Formula, Symmetry, Case, Functional, Remark, Result, experiment
amorphous SiO2 with 1.4 free OH per nm², -, "etch step (*O)3Si(OH) + HCl(g) → (*O)3SiCl + H2O(g) (HCl replacing OH), at the Si that starts bonded to O at 1.62, O at 1.63, O at 1.65 and O at 1.66 Å, whose 1.62 Å bond breaks, 1.45 nm² cell", HSE06-D3(BJ)//r²SCAN+rVV10 with a ωB97M-V cluster correction, "r2SCAN+rVV10 missed its lab check on barriers; one patch of a glass that a learned potential made; one site of one small amorphous model; the surface is metastable, as it has a lower form", activation barrier (from the adsorbed state) 1.15 eV; transition-state energy (relative to the separated reactants) 0.79 eV; reverse barrier (from the adsorbed products) 0.73 eV, -
the gas-phase dissociative electron attachment e⁻ + MoO → Mo⁻ + O, -, -, CCSD(T)//ωB97X-D3(BJ), not checked against measurements; some of this molecule's thresholds have a large triples correction, thermochemical threshold energy at 0 K 4.63 eV, -
trigonal tellurium, -, substitutional O, r²SCAN+rVV10 with HSE06 band edges, an unsure finite-size correction; this method missed its lab check on levels, zero phonon line (electron capture at charge -1) 0.31 eV, -
"free-standing Hf0.5Zr0.5O2 slab (parent phase: monoclinic P21/c, orientation: (010), cation layers: 2)", -, "Hf and Zr ordered on alternating planes, unpassivated", r²SCAN+rVV10, not checked against measurements; it may have no barrier to the lower form; only metastable, mean bond length in cation layer 1 (counted from the face with the higher vacuum level) 2.074 Å; mean bond length in cation layer 2 (counted from the face with the higher vacuum level) 2.037 Å, -
amorphous In-Zn-O with In:Zn = 1:3, -, "In atom (neighbours O at 2.05, 2.06 and 2.11 Å; nearest metal Zn at 3.16 Å; 1.77 Å from the defect) with the most spin in its sphere at an O vacancy (charge +1; the missing O was bonded to 2 In and 2 Zn; nearest metals In at 1.8 Å, In at 2.3 Å, Zn at 2.5 Å, Zn at 2.9 Å and Zn at 2.9 Å)", HSE06 on r²SCAN geometries, not checked against measurements; a learned potential made the glass; it may ionize in a larger cell; this method's Ga and In couplings were 30 to 70% too small in two measured radicals; the isotropic part lacks core polarization; this form is never the stable one in HSE06, isotropic ¹¹⁵In hyperfine coupling 2756 MHz; principal ¹¹⁵In hyperfine value (smallest in size) 2678 MHz; principal ¹¹⁵In hyperfine value (middle in size) 2684 MHz; principal ¹¹⁵In hyperfine value (largest in size) 2906 MHz, -
non-crystalline Ga2O3, -, "Ga atom (neighbours O at 1.84, 1.85, 1.85 and 1.91 Å; nearest metal Ga at 2.91 Å; 6.9 Å from the defect) at an O vacancy holding one H (charge 0; as H on metal; the missing O was bonded to 3 Ga; nearest metals Ga at 1.8 Å, Ga at 1.8 Å, Ga at 1.9 Å, Ga at 3.1 Å and Ga at 3.7 Å)", DFT-r2SCAN, a learned potential made the glass; this form is never the stable one in HSE06, net s spin on the atom (in its PAW sphere) 0.003 electrons; net p spin on the atom (in its PAW sphere) 0.003 electrons; net d spin on the atom (in its PAW sphere) 0.001 electrons, -
WSi2, I4/mmm, Na on W's site, optB86b-vdW on r²SCAN geometries, not checked against measurements; may not be converged with the cell's size, solution energy (against bulk Na and bulk W) 3.91 eV, -
saturated AlN(10-10) with one Al–NH2 bond per topmost Al and one N–H bond per topmost N, -, "band of the Al-N stretch of NH bonded to Al and Hf (mixed with the motion of the slab's own bonds; one mode per cell) at the reacting site after the step N-H* + Hf(NEtMe)4 → N-Hf(NEtMe)3* + HNEtMe, A_cell = 0.9 nm²", rev-vdW-DF2, not checked against measurements; the product may have lower forms, "infrared intensity (per cell, field normal to the surface) 47 km/mol", -
isolated neutral Sc–Cs atom pair, -, "head-on approach along the lowest potential curve found, at the stated c.m. energy", scalar-relativistic LDA, not checked against measurements, distance of closest approach (at 1000 eV) 0.611 Å; distance of closest approach (at 3000 eV) 0.4256 Å, -
amorphous In-Ga-Zn-O (In:Ga:Zn = 3:2:1), -, "Zn atom (bonded to 4 O; 3.94 Å from the defect) at interstitial H (charge -1; as a hydroxyl; nearest metals Zn at 2.3 Å, In at 2.5 Å, Ga at 2.6 Å, In at 2.8 Å and In at 3.4 Å)", LAK on r²SCAN geometries, "such values missed their lab check; a learned potential made the glass; it may ionize in a larger cell; metals trap two of the electrons, and in HSE06 such forms are almost never as stable as charge +1; the sign means little, as η is near 1", quadrupole coupling C_Q of ⁶⁷Zn 34.9 MHz, -
isolated neutral Ta–Pt atom pair, -, "lowest-energy state found, separate α and β spatial orbitals", scalar-relativistic Hartree-Fock, unlike r2SCAN's, net number of unpaired spins (0.7 Å apart) 3; net number of unpaired spins (1.5 Å apart) 3; net number of unpaired spins (1.6 Å apart) 3; net number of unpaired spins (1.8 Å apart) 3; net number of unpaired spins (2 Å apart) 3, -
bare Ru(0001) surface, -, "reaction Hf(NEtMe)4 → C12H31HfN4* + H* (by C-H scission; Hf(NEtMe)4 = tetrakis(ethylmethylamido)hafnium) at a full inhibitor layer of acetylacetone (enol) (bound by Hacac → C5H7O2* + ½ H2; 2.5 per nm²), less one molecule per cell,, 1.57 nm² supercell, gas pressure 10 Pa", transition-state theory on r²SCAN+rVV10, not checked against measurements; with estimated vibrations, log10 of the prefactor of the reaction from the adsorbed state in s⁻¹ (250 °C) 9.7; log10 of the rate constant of the reaction from the adsorbed state in s⁻¹ (250 °C) 4.0, -
interstitial hydrogen in amorphous gallium zinc oxide (Ga:Zn = 1:5), -, "N = 150 atoms, sample 5", HSE06 + transition-state theory with r²SCAN prefactors, "a learned potential made the glass; the activation energy is too high, to judge by measurements", "activation energy of the defect's diffusivity (charge +1, 100 to 400 °C) 1.35 eV; log10 of the diffusivity's Arrhenius prefactor in cm²/s (charge +1, 100 to 400 °C) 0.0", -
non-crystalline InGaZnO4, -, "Ga atom (bonded to 5 O; 3.68 Å from the defect) at an O vacancy (charge +2; the missing O was bonded to 2 In and 1 Zn; nearest metals Zn at 2.1 Å, In at 2.2 Å, In at 2.4 Å, Ga at 3.1 Å and Ga at 3.4 Å)", DFT-r2SCAN, such values missed their lab check; a learned potential made the glass, quadrupole coupling C_Q of ⁷¹Ga 15.6 MHz; field-gradient asymmetry η 0.05, -
"one Mg atom on free-standing single-layer h-BN with a one-ring hole of six atoms, mono-H-terminated at its 6 rim atoms", -, -, HSE06+rVV10 on r²SCAN+rVV10 geometries, the same calculation in r2SCAN+rVV10 missed its lab check, "binding energy (at its deepest site, against the free atom, positive if bound) 0.17 eV; energy relative to the free atom (at the transition state for passing through) 1.90 eV; energy relative to an adatom on the pristine sheet (at its deepest site) -0.01 eV; energy relative to an adatom on the pristine sheet (at the transition state for passing through) 2.06 eV", -
"tetragonal (P42/nmc) ZrO2 with La on 3.12% of the cation sites, Y on 3.12% of the cation sites and compensating vacancies on 1.56% of the O sites", -, "stress-free, one quasi-random Zr30LaYO63 cell", r²SCAN+rVV10, -, effective coordination number of La 7.5; mean bond length of La 2.438 Å; effective coordination number of Zr 6.6; mean bond length of Zr 2.153 Å; effective coordination number of Y 7.7; mean bond length of Y 2.324 Å, -
otherwise H-covered InN(0001), -, "reaction GaH(g) + NH2* → NH(GaH2)* (insertion in a surface bond) at a surface In atom, H on three top atoms in four, a neighbouring In bears H, 1.30 nm² cell", transition-state theory on HSE06-D3(BJ)//r²SCAN+rVV10, not checked against measurements; a lower path may exist; the surface rearranged as it relaxed, "log10 of the rate constant of crossing the barrier in s⁻¹ (from the adsorbed state, 400 °C) -6.3; log10 of the rate constant of crossing the barrier in s⁻¹ (from the adsorbed state, 550 °C) -2.7; log10 of the rate constant of crossing the barrier in s⁻¹ (from the adsorbed state, 700 °C) -0.1", -
product complex of the gas-phase protolysis Ir(acac)(CO)2 + N2H4 → Ir(NH2NH)(CO)2 + Hacac, -, "singlet; Hacac: acetylacetone (enol), acac: acetylacetonate", ωB97M-V//ωB97X-D3(BJ), not checked against measurements, enthalpy at 298 K relative to the separated reactants 37.0 kJ/mol, -
vacant Ge site near the interface between a SiO2 layer and the underlying Si0.75Ge0.25(001) held at the in-plane lattice constant of Si, -, "distance into Si0.75Ge0.25 from interface 1: 2.1 Å, first coordination shell of 1 Ge and 3 Si", HISS, one site in one model; one charge is only metastable; not converged with the cell's size; the same calculation in HSE06 missed its lab check, transition level above valence band of Si0.75Ge0.25 (+2/+1) -0.32 eV, -
halite-structured AlN with a cation-site Ca occupancy of 4.17% and an anion-site O occupancy of 4.17%, -, "zero stress, one Al46Ca2N46O2 special quasirandom structure (SQS)", DFT (LDA), not checked against measurements, lattice constant a 4.048 Å, -
cubic Ir (iridium), Fm-3m, "(100) face, without surface reconstruction", r²SCAN+rVV10 on rescaled PBEsol geometries, not checked against measurements, work function 5.73 eV, "Ir (fcc, Fm-3m): work function 5.67 eV ((100) face, field emission retarding potential)"
wz-Al0.75Sc0.25N with a cation-site Ga concentration of 16.7%, -, "-3% biaxially strained (0001) film, disorder represented by a single Al28Sc12Ga8N48 SQS, concerted polarization flip through the flat-layered hexagonal structure", DFT (LDA), not checked against measurements, "switching barrier 545.1 meV per formula unit; energy of the reversed state relative to the start, with the dopants left in place 4.0 meV per formula unit", -
orthorhombic HfO2 (hafnium oxide), Pca21, "hafnium–oxygen divacancy (V(Hf)–V(O)), charge -3, spin 1/2, on the O site with 3 Hf at a mean 2.10 Å, about C1 symmetry, nucleus: Hf with 6 O at 2.02 to 2.24 Å, with the most spin", DFT-HSE06, the electron may be partly the host's own, net spin on the atom (in its Voronoi cell) 0.328 electrons; net s spin on the atom (in its PAW sphere) 0.007 electrons; net p spin on the atom (in its PAW sphere) 0.007 electrons; net d spin on the atom (in its PAW sphere) 0.161 electrons, -
gaseous MoOF3⁺, -, "singlet, cation of: trifluorooxomolybdenum", ωB97X-D3(BJ), -, Mo-O distance 1.613 Å; Mo-F distance (center to ligand) 1.771 Å; F-Mo-F angle 112 degrees; F-Mo-O angle 107 degrees, -
Si (silicon), -, "substitutional Rh, each chemical potential set to the energy per atom of the pure element", rev-vdW-DF2 with HSE06 band edges, not checked against measurements, formation energy with Fermi level in mid gap 0.62 eV; most stable charge with Fermi level in mid gap 1 e, -
"Zn/Ta co-substituted rutile TiO2 (2 Zn and 4 Ta per 12 f.u., each replacing one Ti)", -, "lowest arrangement found, stress-free, space group Cmm2, the ideal rutile cell's axes a ≤ b, single domain at 0 K and fixed strain", DFT-PBEsol, the same calculation in r2SCAN+rVV10 missed its lab check; undoped rutile TiO2 comes out much too soft, lowest principal static permittivity 58.0; middle principal static permittivity 58.8; highest principal static permittivity 123, -
gaseous Co(NO), -, name: nitrosylcobalt, r²SCAN-D4//ωB97X-D3(BJ), not checked against measurements; the double hybrid and the other functionals disagree; a ground state's spin is unsure; lacks the spin-orbit correction, adiabatic ionization energy 7.31 eV, -
the gas-phase dissociative ionization e⁻ + AlFI → AlI + F⁺ + 2 e⁻, -, -, PBE0-D3(BJ)//ωB97X-D3(BJ), not checked against measurements, thermochemical threshold energy at 0 K 22.10 eV, -
zinc-blende boron nitride, -, "Si–vacancy defect pair (Si(B)–V(N)), net charge +2 e", DFT-r2SCAN, the vacancy's electrons may be shared out unevenly, Bader charge of B (mean over 3 atoms 2.1 Å from the defect's centre) 2.03 e; Bader charge of N (mean over 3 atoms 2.1 Å from the defect's centre) -2.23 e; Bader charge of N (mean over 6 atoms 2.6 Å from the defect's centre) -2.20 e; Bader charge of N (mean over 3 atoms 3.1 Å from the defect's centre) -2.20 e, -
the reaction Al(CH3)2* + ScBr3* → Al(CH3)2Br* + ScBr2* on Al/Sc-terminated Al3Sc(111), -, -, optB88-vdW//rev-vdW-DF2, "the same calculation in rev-vdW-DF2 missed its lab check; the saddle is only one stage's, and another may be higher; a lower path, on which other bonds change too, may exist; DFT didn't follow the whole path", activation barrier from the separately adsorbed reactants 1.11 eV, -
"a-Si3N4 (NH2 areal density = 4.3 nm⁻², NH areal density = 4.3 nm⁻²)", -, "etch step (*N)2(*NH)Si(NH2) + HF(g) → (*N)2(*NH)SiF + NH3(g) (HF replacing NH2, with a neighbouring group of the surface as the proton's relay), initial d(Si-N) = 1.71, 1.71, 1.81, 1.85 Å at the reacting Si, 1.71 Å bond broken, cell area 1.16 nm²", r²SCAN+rVV10, "not checked against measurements; one patch of a glass that a learned potential made; one site of one small amorphous model; the surface is metastable, as it has a lower form", adsorption energy before reaction (negative if bound) -0.64 eV, -
the reaction Al(C2H5)2(Cp)* → Al(C2H5)(Cp)* + C2H5* on Al-terminated Al3Ti(110), -, -, rev-vdW-DF2, this method puts whole depositions too far uphill, reaction energy (each species adsorbed separately) -0.36 eV, -